First-principles data

DFT (r2SCAN) run on w-Al₀.₇₅Sc₀.₂₅N:Ga with Ga at 8.33% of cation sites, (0001) film at +3% biaxial strain, one quasi-random Al32Sc12Ga4N48 cell, uniform polarization reversal through the layered hexagonal structure (remark: not checked against measurements) finished: ferroelectric switching energy barrier = 136.2 meV per formula unit, relative energy of the reversed state (initial state = 0, dopants not redistributed) = 4.3 meV per formula unit
harmonic transition-state theory on optB88-vdW//rev-vdW-DF2 run on CH₃OH(ads) → CH₃O(ads) + H(ads) on Mo(110) at a Br precoverage of 6.2 nm⁻², 1.12 nm² cell (remark: the same calculation in rev-vdW-DF2 missed its lab check on clean surfaces' barriers) finished: log10 of the forward rate constant in s⁻¹ at 200 °C = 10.0, log10 of the forward rate constant in s⁻¹ at 300 °C = 10.6, log10 of the forward rate constant in s⁻¹ at 400 °C = 11.0, log10 of the reverse rate coefficient in s⁻¹ per surface site at 300 °C, for unit coverages of the reacting species = -1.3
hybrid DFT (HSE06) run on missing oxygen atom in amorphous In-Ga-Zn oxide with In, Ga and Zn in the atomic ratio 3:1:2, 168-atom sample no. 6, Fermi level at the conduction band minimum, against ½O2 (remark: a learned potential made the glass; not checked against measurements; corrected for the glass's own relaxation; a lower path may be missing) finished: E_f + Em (lowest formation energy, long-range migration barrier), q = +2 = 3.05 eV
ωB97M-V//PBE0-D3(BJ) run on gas-phase reaction AlMe2(hfac) → AlMe2 + hfac, hfac: hexafluoroacetylacetonato (remark: not checked against measurements) finished: enthalpy of bond dissociation at 298 K = 589.5 kJ mol⁻¹, ΔG (298 K, 1 bar) = 525 kJ mol⁻¹, ΔG (500 K, 1 bar) = 480 kJ mol⁻¹, ΔG (700 K, 1 bar) = 436 kJ mol⁻¹
rev-vdW-DF2 run on Si(001)-2×1 with all other surface sites capped by H, band of the antisymmetric deformation of SiH3 bonded to Ge (mixed with the antisymmetric deformation of SiH3 bonded to Si; 2 modes per cell) at the reacting site after the step Si2H6(g) → SiH3* + SiH3* (at the two atoms of one dimer (bare Si and bare Ge)), 2.4 nm² cell (remark: not checked against measurements; the product may have lower forms) finished: IR band intensity per simulation cell (electric field along the surface normal) = 0.9 km/mol
binary-encounter-Bethe (BEB) theory on Hartree-Fock orbitals with an ωB97M-V threshold run on gaseous Ga(SMe)3, name: tris(methanethiolato)gallium (remark: not checked against measurements) finished: total ionisation cross section σ_ion for 70 eV electrons = 22.5 Å², total ionisation cross section σ_ion for 100 eV electrons = 21.4 Å², total ionisation cross section σ_ion for 200 eV electrons = 16.5 Å², total ionisation cross section σ_ion for 500 eV electrons = 9.61 Å², total ionisation cross section σ_ion for 1000 eV electrons = 5.84 Å²
r2SCAN+rVV10 run on monoclinic (P21/c) HfO2 with Gd on 12.5% of the cation sites, Ti on 6.25% of the cation sites and compensating vacancies on 3.12% of the O sites, stress-free, one quasi-random Hf26Gd4Ti2O62 cell (remark: not checked against measurements; the polar phase is strongly distorted) finished: ΔE relative to the polar Pca2_1 phase = -14.8 meV per formula unit
CCSD(T)//ωB97X-D3(BJ) run on gas-phase addition pathway from MoO₂Cl₂ + H₂O to MoO(OH)₂Cl₂ (remark: not checked against measurements; its basis overbinds saddles with such heavy atoms, so the barrier is probably too low) finished: ΔH‡(298 K) relative to separated reactants on the singlet surface = 84.0 kJ mol⁻¹
CCSD(T)//ωB97X-D3(BJ) run on gaseous YCl2I, name: dichloroiodoyttrium (remark: not checked against measurements) finished: vertical ionization energy = 9.94 eV, adiabatic IP = 9.58 eV, adiabatic electron affinity EA_ad = 1.66 eV
DFT (r2SCAN) run on W5Si3 [I4/mcm], Cl on Si's site, the 8h Si site (remark: not checked against measurements) finished: formation energy relative to the most stable Cl site in the extreme W-rich limit, where a native defect has zero formation energy = 0.00 eV, formation energy relative to the most stable Cl site in the extreme Si-rich limit, where a native defect has zero formation energy = 1.75 eV, formation energy relative to the most stable Cl site, at the midpoint of the chemical potential range = 0.81 eV
ωB97X-D3(BJ) run on gaseous Cu(acac)(OH2), name: (acetylacetonato)(aqua)copper finished: ZPVE = 3.758 eV
RPBE//rev-vdW-DF2 run on CH3C(O)CHCCH adsorbed on Sc/Si-terminated ScSi(010) (axes c < a < b) (remark: the same calculation in rev-vdW-DF2 missed its lab check; the program warned about an electronic state) finished: E_form (ref. CH₄(g), H₂O(g), H₂(g)) = 5.69 eV
HSE06 ΔSCF on r2SCAN+rVV10 geometries run on hydroxylated monoclinic HfO2(-111), with 2.3 terminal OH and 2.3 bridging OH per nm², F atom (bonded to Hf of the surface; accepting an H bond from O) of reacted NF3 (split into FN (on O) and 2 × F (on Hf)), coverage 0.76 per nm² (remark: its lab check passed, but had no case like this; other products may be lower) finished: F 1s core-level binding energy (CLBE, from the surface's pre-adsorption vacuum level, aligned to one measured peak) = 688.52 eV
r2SCAN+rVV10 run on a 3-atom Au cluster on monolayer MoS2, lowest form found, unreacted with the surface (remark: this method missed its lab check) finished: energy gain per atom on clustering of isolated adatoms (positive if clustering is favourable) = 1.06 eV, single-atom removal energy, referenced to an isolated adatom on the surface = 1.25 eV, energy per atom above the bulk-metal reference = 1.72 eV, cluster binding energy per atom with respect to atoms in vacuum (> 0 if bound) = 2.10 eV
DFT (r2SCAN) run on Cl substituting for Si at the coincidence interface of Si-terminated NiSi2(111) with Ti-terminated TiN(111), substituting on the most open Si site, one solute atom per 0.88 nm², matched at 7:12 surface cells, rotated by 10.9°, TiN strained by -2.8% and -2.8% (remark: not checked against measurements; an idealized interface, with no sites tried inside the TiN) finished: segregation energy from substitutional solution in the NiSi₂ bulk (negative when the solute is bound) = -1.50 eV
r2SCAN-D4//ωB97X-D3(BJ) run on gaseous FeBr2(CO)2⁺, sextet, cation of: dibromodicarbonyliron (remark: a ground state's spin is unsure) finished: electronic energy difference E(quartet) − E(sextet) = -0.11 eV
hybrid DFT (HSE06) run on β-Ga₂O₃, In incorporated on the Ga sublattice (InGa), on the 4i site with 6 O neighbours at a mean 2.00 Å, with the pure elements as reservoirs (remark: not checked against measurements) finished: E_form (EF at midgap) = 1.11 eV, defect charge state q (EF at midgap) = 0.00 e, formation energy in the 0 charge state with the Fermi level at the valence band maximum = 1.11 eV
DFT (r2SCAN) run on TaN [P-6m2], C hopping between interstitial positions, at rest C takes a site of N and pushes that atom out (remark: not checked against measurements; a lower path may have been missed) finished: Em (3D diffusion, without ZPE) = 3.20 eV, ZPE-corrected migration barrier for 3D diffusion = 3.12 eV
ωB97X-D3(BJ) run on gaseous Mo(NtBu)2H2, name: bis(tert-butylimido)dihydridomolybdenum finished: center-to-ligand Mo-N separation = 1.712 Å, center-to-ligand Mo-H separation = 1.727 Å, angle H-Mo-H = 126 deg, min ∠H-Mo-N = 104 deg, ∠(H–Mo–N)_max = 105 deg, angle N-Mo-N = 113 deg
B3LYP-D4/C-PCM with no outer waters run on aqueous [Ni(C3H2O4)(H2O)4], octahedral, triplet, ligand bound by 2 carboxyl O; ligand, in any protonation state: malonate finished: O–H bond length of the H with the most positive partial charge = 0.971 Å, zero-point energy = 401.1 kJ mol⁻¹, coordination number of the Ni center = 6
r2SCAN+rVV10 run on Si/Ir(111) surface alloy with 0.25 ML Si in the top layer (remark: the added element's arrangement is assumed) finished: d-band center of surface-layer Ir relative to the Fermi level = -2.07 eV
r2SCAN+rVV10 run on baddeleyite-type TiO2 with 3 Hf for Ti in 8 formula units, one quasi-random cell, stress-free, space group P1 (remark: not checked against measurements; the baddeleyite-type cell's phonons weren't tested) finished: mean bond distance around Hf = 2.098 Å, effective coordination number of Hf = 6.7, mean bond distance around Ti = 1.997 Å, effective coordination number of Ti = 6.1
rev-vdW-DF2 run on CO on Se's site in free-standing monolayer InSe finished: lowest-energy charge state for a mid-gap Fermi level = 0.00 e
DFT (r2SCAN) run on TiN [Fm-3m], free-standing 3.06 nm thick (111) film, 25 atomic layers, both faces Ti-terminated (remark: not checked against measurements; magnetic here, unlike the bulk, perhaps spuriously) finished: excess energy with respect to bulk at 0 K with metallic titanium as the reference for surplus atoms = 0.071 eV/atom, nominal-area surface energy γ (0 K, excess atoms at the chemical potential of bulk Ti metal) = 1.84 J/m2
HISS run on a Si dangling bond (backed by two Si and one O) near the interface of HfSiO4 on Si(001), 0.6 Å into the Si from interface 2, the lower (001) face of Si against HfSiO4 (remark: one site in one model; a nearby site is lower; a lower state of another sort isn't counted; the same calculation in HSE06 failed its lab check) finished: effective correlation energy U (negative for negative-U behavior), charge state 0 = 0.97 eV
hybrid DFT (HSE06) run on SiO₂/Si₃N₄ interface, Si atom (bonded to 4 O at 1.58 to 1.62 Å; 4.8 Å into the amorphous SiO2 from the interface) in a stack (remark: one small model of the interface) finished: ground-state IAO charge of Si = 1.85 e
hybrid DFT (HSE06) run on β-Si₃N₄, complex formed by P incorporated on the Si sublattice and O incorporated on the N sublattice (PSi–ON), charge -1, spin 1/2, on the N site with 3 Si at a mean 1.73 Å, about C1 symmetry, nucleus: Si with 4 N at 1.73 to 1.76 Å, 2.99 Å from the atom with the most spin (remark: this charge is never the stable one) finished: N↑ − N↓ in the atom's Voronoi cell = 0.008 electrons, net s-electron spin within the atom's projector augmented-wave sphere = 0.004 electrons, integrated p spin density inside the atomic PAW sphere = 0.003 electrons, integrated d spin density inside the atomic PAW sphere = 0.001 electrons
r2SCAN with half a core hole run on InGaZnO₄ in the amorphous phase, O atom (neighbours Ga at 1.88 Å (which has 4 O), Zn at 1.99 Å (4 O), Zn at 2.11 Å (4 O), In at 2.26 Å (5 O); 1.75 Å from the defect) at an O vacancy (charge +2; the missing O was bonded to 1 In and 2 Zn; nearest metals In at 2.2 Å, Zn at 2.4 Å, Zn at 2.5 Å, Ga at 2.7 Å and Ga at 2.8 Å) (remark: such values missed their lab check; a learned potential made the glass) finished: O K-edge absorption onset shift relative to the same atom without the defect = -0.17 eV, O K-edge XANES centroid shift (same atom, with defect minus without) = 0.05 eV
B2GP-PLYP-D3(BJ)//ωB97X-D3(BJ) run on dissociative ionization of gas-phase AlClBr by electron impact to give AlCl⁺ + Br + 2e⁻ (remark: not checked against measurements) finished: reaction threshold energy from thermochemistry at 0 K = 11.48 eV
HSE06 on r2SCAN geometries run on non-crystalline Ga-Zn oxide of metal composition Ga:Zn = 2:1, Ga atom (bonded to 4 O; to 5 O without the defect; 2.31 Å from the defect) at an O vacancy (charge 0; the missing O was bonded to 3 Ga; nearest metals Ga at 1.4 Å, Ga at 1.6 Å, Ga at 2.3 Å, Zn at 3.2 Å and Ga at 3.3 Å) (remark: such values missed their lab check; a learned potential made the glass; the sign means little, as η is near 1) finished: nuclear quadrupole coupling constant C_Q of ⁷¹Ga = 14.7 MHz
r2SCAN+rVV10 run on AlMe3 adsorbed on GaN(10-10), with one NH2 on each top Ga and one H on each top N, coverage 1.01 per nm², intact finished: sum of the net atomic Bader charges over the adsorbate = 0.01 e, vacuum-level change caused by the adsorbate = 1.03 eV
ωB97M-V/SMD//B3LYP-D4 run on aqueous cleavage of the Sn-O bond of Sn(OH)3-OZn(OH)(H2O)2 (a cluster model of an oxide of In, Ga, Zn or Sn, such as IGZO or ITO) by HF2⁻, 3 further explicit waters, etchant at 1 mol/L, a path on which the metal first binds the new group (remark: this method missed its lab check; includes the metal's uptake of water; the metal may hold too few waters; forms with a further bridge, which can be much lower, were left out) finished: electronic energy change from the isolated reactants to the product complex = -195.6 kJ mol⁻¹